DFT results

clean Ru(0001) vs. amorphous SiO<sub>2</sub> with 4.1 OH/nm², initial uptake of (1-ethyl-1,4-cyclohexadiene)(ethylbenzene)ruthenium after the inhibitor trimethoxy(propyl)silane (100 Pa; a full layer wherever it stays), p<sub>precursor</sub> = 10 Pa; transition-state theory on optB88-vdW//r²SCAN+rVV10 (no better than guessing on published processes) (remark: r2SCAN+rVV10 missed its lab check on sticking probabilities; first steps on ideal surfaces, not a film's selectivity; one patch of a glass that a learned potential made; the reference surface relaxed to a lower form; the slab has a lower form; this approach missed its lab check on selectivity; uptake on Ru(0001) is rough; uptake on SiO2 is rough); log10 uptake rate on Ru(0001) minus log10 uptake rate on SiO<sub>2</sub> at 150 °C: -26.0; log10 uptake rate on Ru(0001) minus log10 uptake rate on SiO<sub>2</sub> at 250 °C: 4.4; log10 uptake rate on Ru(0001) minus log10 uptake rate on SiO<sub>2</sub> at 350 °C: 4.0